DFT results

At the HSE06-D3(BJ)//r2SCAN+rVV10 level, the etch reaction CuCl2(s) + 2 CH3COOH(g) → Cu(CH3COO)2(g) + 2 HCl(g) of bulk CuCl2 (C2/m) (remark: only r2SCAN+rVV10 has a lab check's verdict) shows an overall reaction energy per atom removed of 2.22 eV.
At the RPBE//r2SCAN+rVV10 level, the reaction Al* + 3 F* + Al(CH3)3(g) → Al vacancy + AlF2(CH3)(g) + AlF(CH3)2(g) at a top Al atom (originally bonded to 3 F and 3 O) on F-terminated α-Al2O3(0001) (10.2 F/nm²) (in a rebuilt form of the surface, 1.37 nm² cell) (remark: r2SCAN+rVV10 missed its lab check on which materials etch; the surface has many rebuilt forms, and lower ones may exist) shows an overall reaction energy per atom removed of 2.35 eV.
At the rev-vdW-DF2//r2SCAN+rVV10 level, the reaction Al* + 3 F* + SiBr4(g) → Al vacancy + AlF2Br(g) + SiFBr3(g) at a top Al atom (originally bonded to 6 F) on α-AlF3(01-12) at its sixfold-coordinated site (1.92 nm² cell) (remark: r2SCAN+rVV10 missed its lab check on which materials etch) shows an overall reaction energy per atom removed of 4.58 eV.
At the r2SCAN+rVV10 level, the etch reaction 1/2 Y2O3(s) + 3 Hacnac(g) → Y(acnac)3(g) + 1.5 H2O(g) (acnac = 4-iminopent-2-en-2-olate) of bulk Y2O3 (Ia-3) shows an overall reaction energy per atom removed of 0.79 eV.
According to HSE06-D3(BJ)//r2SCAN+rVV10, the reaction Zr* + 4 F* + 2 HCl(g) → Zr vacancy + ZrF2Cl2(g) + 2 HF(g) at a top Zr atom (originally bonded to 6 F; already out on the surface, 6.4 Å from its lattice site) on F-covered monoclinic ZrO2(-111), 18.0 F atoms/nm² (in a rebuilt form of the surface, 1.33 nm² cell) (remark: r2SCAN+rVV10 missed its lab check on which materials etch; the surface has many rebuilt forms, and lower ones may exist; the surface is metastable, as it has a lower form) has an overall reaction energy per atom removed of 2.75 eV.
At the HSE06-D3(BJ)//r2SCAN+rVV10 level, the reaction Ti* + 4 F* + 4 HI(g) → Ti vacancy + TiI4(g) + 4 HF(g) at a top Ti atom (originally bonded to 4 O and 2 F) on fluorinated anatase TiO2(101), with 10.3 F per nm² (1.16 nm² cell) (remark: r2SCAN+rVV10 missed its lab check on which materials etch) shows an overall reaction energy per atom removed of 4.40 eV.
According to HSE06-D3(BJ)//r2SCAN+rVV10, the reaction Hf* + 4 F* + 4 CH3SH(g) → Hf vacancy + Hf(SCH3)4(g) + 4 HF(g) at a top Hf atom (originally bonded to 6 F) on HfF4(100) (1.52 nm² cell) (remark: r2SCAN+rVV10 missed its lab check on which materials etch) has an overall reaction energy per atom removed of 6.47 eV.
According to r2SCAN+rVV10, the reaction Ga* + 3 F* + 2 HBr(g) → Ga vacancy + GaFBr2(g) + 2 HF(g) at a top Ga atom (originally bonded to 5 F) on GaF3(01-12) at its fivefold site (2.01 nm² cell) (remark: this method missed its lab check on which materials etch) has an overall reaction energy per atom removed of 3.67 eV.
At the rev-vdW-DF2//r2SCAN+rVV10 level, the reaction Mg* + 2 HCl(g) + DME(g) → Mg vacancy holding 2 H + MgCl2(DME)(g) (DME = 1,2-dimethoxyethane) at a top Mg atom (originally bonded to 5 O) on MgO (100) surface, no adsorbates (1.41 nm² cell) (remark: not checked against measurements) shows an overall reaction energy per atom removed of -0.65 eV.
According to rev-vdW-DF2//r2SCAN+rVV10, the reaction Sn* + 4 F* + SiI4(g) → Sn vacancy + SnF3I(g) + SiFI3(g) at a top Sn atom (originally bonded to 5 O and 1 F) on rutile SnO2(110) fluorinated to a coverage of 9.3 F atoms/nm² (1.29 nm² cell) (remark: r2SCAN+rVV10 missed its lab check on which materials etch; sensitive to the slab's thickness) has an overall reaction energy per atom removed of 3.43 eV.
According to ωB97M-V//r2SCAN+rVV10, the etch reaction SnF4(s) + 3 HBr(g) → SnFBr3(g) + 3 HF(g) of solid SnF4 (I4/mmm) (remark: only r2SCAN+rVV10 has a lab check's verdict) has an overall reaction energy per atom removed of 0.23 eV.
According to r2SCAN+rVV10, the etch reaction NiF2(s) + TMEDA(g) → NiF2(TMEDA)(g) (TMEDA = tetramethylethylenediamine) of solid NiF2 (P42/mnm) (remark: another spin state is close in energy) has an overall reaction energy per atom removed of 1.16 eV.
At the rev-vdW-DF2//r2SCAN+rVV10 level, the reaction Fe* + 2 HCl(g) + PMe3(g) → FeCl2(PMe3)(g) + H2(g) at the added Fe atom (originally bonded to 4 Fe) on Fe(110) surface with an adatom (1.44 nm² cell) (remark: not checked against measurements) shows an overall reaction energy per atom removed of -1.19 eV.
At the r2SCAN+rVV10 level, the reaction Zr* + 4 F* + 4 Al(CH3)3(g) → Zr vacancy + Zr(CH3)4(g) + 4 AlF(CH3)2(g) at a top Zr atom (originally bonded to 6 F) on glassy ZrF4 (1.39 nm² cell) (remark: this method missed its lab check on which materials etch; one site of one small amorphous model) shows an overall reaction energy per atom removed of 4.30 eV.
According to HSE06-D3(BJ)//r2SCAN+rVV10, the etch reaction PbF2(s) + pyridine(g) → PbF2(py)(g) (py = pyridine) of solid PbF2 (Fm-3m) (remark: only r2SCAN+rVV10 has a lab check's verdict) has an overall reaction energy per atom removed of 1.53 eV.
At the r2SCAN+rVV10 level, the reaction W* + 5 CO(g) → W(CO)5(g) at the added W atom (originally bonded to 4 W) on W(110) with an adatom (1.77 nm² cell) (remark: not checked against measurements) shows an overall reaction energy per atom removed of -4.13 eV.
According to r2SCAN+rVV10, the reaction In* + 3 F* + 2 Htfac(g) → In vacancy + InF(tfac)2(g) + 2 HF(g) (tfac = trifluoroacetylacetonate) at a top In atom (originally bonded to 3 O and 3 F) on fluorinated (111) surface of cubic bixbyite In2O3, 3.4 F atoms/nm² (1.78 nm² cell) (remark: this method missed its lab check on which materials etch) has an overall reaction energy per atom removed of 5.33 eV.
At the RPBE//r2SCAN+rVV10 level, the reaction Mn* + 2 Cl* + HI(g) → Mn vacancy + MnClI(g) + HCl(g) at a top Mn atom (originally bonded to 5 Cl) on MnCl2(10-14) (1.58 nm² cell) (remark: r2SCAN+rVV10 missed its lab check on which materials etch) shows an overall reaction energy per atom removed of 0.96 eV.
According to HSE06-D3(BJ)//r2SCAN+rVV10, the reaction Cd* + 2 F* + Zn(C2H5)2(g) → Cd vacancy + CdF(C2H5)(g) + ZnF(C2H5)(g) at a top Cd atom (originally bonded to 7 F) on CdF2(111) (1.50 nm² cell) (remark: r2SCAN+rVV10 missed its lab check on which materials etch) has an overall reaction energy per atom removed of 3.44 eV.
At the ωB97M-V//r2SCAN+rVV10 level, the reaction Hf* + 4 Cl* + 2 NH3(g) → Hf vacancy + HfCl2(NH2)2(g) + 2 HCl(g) at a top Hf atom (originally bonded to 4 O and 3 Cl) on Cl-terminated m-HfO2(-111) (9.2 Cl nm⁻²) (1.31 nm² cell) (remark: r2SCAN+rVV10 missed its lab check on which materials etch; includes the strain of a crowded layer; may include a rearrangement of the surface) shows an overall reaction energy per atom removed of 3.59 eV.
According to r2SCAN+rVV10, the reaction Li* + F* + CF3COOH(g) → Li vacancy + Li(CF3COO)(g) + HF(g) at a top Li atom (originally bonded to 5 F) on LiF(100) (1.18 nm² cell) (remark: this method missed its lab check on which materials etch) has an overall reaction energy per atom removed of 3.53 eV.
According to r2SCAN+rVV10, the reaction Ni* + 2 HCl(g) + 2 NH3(g) → NiCl2(NH3)2(g) + H2(g) at the added Ni atom (originally bonded to 3 Ni) on Ni(111) with an adatom (1.30 nm² cell) (remark: not checked against measurements; another spin state is close in energy) has an overall reaction energy per atom removed of -2.70 eV.
At the RPBE//r2SCAN+rVV10 level, the reaction Zr* + 4 F* + 2 H2(g) → ZrH2F2(g) + 2 HF(g) at the added Zr atom (originally bonded to 6 F) on β-ZrF4(100) with one ZrF4 adunit (1.54 nm² cell) (remark: r2SCAN+rVV10 missed its lab check on which materials etch) shows an overall reaction energy per atom removed of 4.14 eV.
According to RPBE//r2SCAN+rVV10, the etch reaction NiO(s) + 2 HCl(g) + NH3(g) → NiCl2(NH3)(g) + H2O(g) of solid NiO (Fm-3m) (remark: only r2SCAN+rVV10 has a lab check's verdict) has an overall reaction energy per atom removed of -1.23 eV.
At the HSE06-D3(BJ)//r2SCAN+rVV10 level, the etch reaction NiCl2(s) + Hacnac(g) → NiCl(acnac)(g) + HCl(g) (acnac = 4-iminopent-2-en-2-olate) of bulk NiCl2 (R-3m) (remark: only r2SCAN+rVV10 has a lab check's verdict; another spin state is close in energy) shows an overall reaction energy per atom removed of 2.21 eV.
At the ωB97M-V//r2SCAN+rVV10 level, the reaction Mg* + 2 F* + NH3(g) → Mg vacancy + MgF(NH2)(g) + HF(g) at a top Mg atom (originally bonded to 5 F) on MgF2(110) (1.58 nm² cell) (remark: r2SCAN+rVV10 missed its lab check on which materials etch) shows an overall reaction energy per atom removed of 7.22 eV.
According to rev-vdW-DF2//r2SCAN+rVV10, the reaction Hf* + 4 F* + Zn(C2H5)2(g) → Hf vacancy + HfF3(C2H5)(g) + ZnF(C2H5)(g) at a top Hf atom (originally bonded to 6 F) on amorphous HfOF2 (1.39 nm² cell) (remark: r2SCAN+rVV10 missed its lab check on which materials etch; one site of one small amorphous model) has an overall reaction energy per atom removed of 3.26 eV.
According to ωB97M-V//r2SCAN+rVV10, the etch reaction ZnF2(s) + CH3CN(g) → ZnF2(CH3CN)(g) of solid ZnF2 (P42/mnm) (remark: only r2SCAN+rVV10 has a lab check's verdict) has an overall reaction energy per atom removed of 2.08 eV.
According to HSE06-D3(BJ)//r2SCAN+rVV10, the etch reaction SrF2(s) + 2 Hacnac(g) → Sr(acnac)2(g) + 2 HF(g) (acnac = 4-iminopent-2-en-2-olate) of bulk SrF2 (Fm-3m) (remark: only r2SCAN+rVV10 has a lab check's verdict) has an overall reaction energy per atom removed of 4.42 eV.
At the HSE06-D3(BJ)//r2SCAN+rVV10 level, the reaction La* + 3 Cl* + H2(g) → La vacancy + LaHCl2(g) + HCl(g) at a top La atom (originally bonded to 8 Cl) on LaCl3(10-10) (1.96 nm² cell) (remark: r2SCAN+rVV10 missed its lab check on which materials etch) shows an overall reaction energy per atom removed of 7.48 eV.
According to HSE06-D3(BJ)//r2SCAN+rVV10, the etch reaction YF3(s) + 3 HBr(g) → YBr3(g) + 3 HF(g) of bulk YF3 (Pnma) (remark: only r2SCAN+rVV10 has a lab check's verdict) has an overall reaction energy per atom removed of 4.26 eV.
At the ωB97M-V//r2SCAN+rVV10 level, the reaction Sc* + 3 F* + 2 Hacnac(g) → Sc vacancy + ScF(acnac)2(g) + 2 HF(g) (acnac = 4-iminopent-2-en-2-olate) at a top Sc atom (originally bonded to 5 F) on fivefold-coordinated site on ScF3(100) (1.62 nm² cell) (remark: r2SCAN+rVV10 missed its lab check on which materials etch; includes a rearrangement of the surface; the vacancy's form may be peculiar to r2SCAN+rVV10) shows an overall reaction energy per atom removed of 4.70 eV.